Simulation summary

r2SCAN meta-GGA gives BaWF8 (P-1, triclinic) a magnetic moment per atom of 0.00 μB per atom.